Computed values

1. bare Pd(111), surface Pd atom (bonded to 9 Pd, and to Ti of the adsorbate; 0.1 Å above the adsorbate-free surface's top heavy atom) beside the adsorbed product of the step Ti(NMe2)4 → Ti(NMe2)3* + NMe2*, coverage 0.95 per nm²: r2SCAN ΔSCF on r2SCAN+rVV10 geometries (remark: its lab check passed, but had no case like this; the product may have lower forms) binding energy of the Pd 3d5/2 photoemission line (zero at the Fermi level, calibrated using one measured line) 335.76 eV, XPS chemical shift of Pd 3d5/2 from the substrate component 0.67 eV, initial-state component of the Pd 3d5/2 binding energy shift with respect to the substrate line 0.16 eV, final-state component of the Pd 3d5/2 CLS (referenced to the substrate line) 0.51 eV